DFT results

formula	space group	theory	remark	lowest ω_opt(Γ) (< 0 if imaginary) [1/cm]
monoclinic Ag4 Cs1 K1 Rb2 S4	C2/m	CHGNet 0.3.0 (machine-learned potential)	-	29.93
rhombohedral Li1 Rh1 S2	R-3m	PBEsol	doubtful: two programs disagree under PBEsol	148.0